Ag2HgGeTe4 (I-4) by HSE06+D3 → heat of formation -0.10 eV per atom
Bi₁₄MoO₂₄ (P1) by evGW0 from r²SCAN → Eg^dir (evGW₀) 4.29 eV
Cu₂SiO₄ (I4₁/amd) by r²SCAN → mean atomic volume 10.5 A^3/atom
Ba3Zn5In2O11 (F-43m) by HSE06 → theoretical minimum vertical gap between the valence and conduction bands 3.41 eV, theoretical band gap with SOC 3.40 eV, ρ 6.36 g/cm³, decomposition energy (negative if stable) -6 meV atom⁻¹
K₂CuVSe₄ (013) surface (Fddd) by r²SCAN → E_surf 0.20 J m⁻²
anatase (TiO₂) by r²SCAN+rVV10 → net magnetization 0.00 μB/atom
K₂ZnSnSe₄ (I4̄2m) by HSE06 → heat of formation -0.95 eV per atom
MoIn₃Al₈Sb₁₂ (P1) by r²SCAN+rVV10 → bulk modulus 53 GPa